{"compound": "Sn4SSeTe2", "space_group": "R3m", "system": "+1.2% biaxial strain in the (11-20) plane", "method": "PET-OMat-S (machine-learned potential)", "lowest zone-centre optic mode frequency (negative when imaginary) [cm^-1]": 24.30}